PbCoH3 [No. 63], +1.2% biaxial strain parallel to (010)
functional: r2SCAN+rVV10
average volume per atom: 11.3 Å3/atom

MgMnOS [Cm]
functional: PBEsol+U
net magnetic moment μ: 0.00 μ_B/atom